{"compound": "tetragonal Eu1 Ge2 Ir2", "space_group": "I4/mmm", "method": "r2SCAN+U", "Curie temperature T_C [K]": 13, "mean-field ordering temperature [K]": 14, "Θ_CW [K]": 14, "total magnon bandwidth W_mag [meV]": 1.8}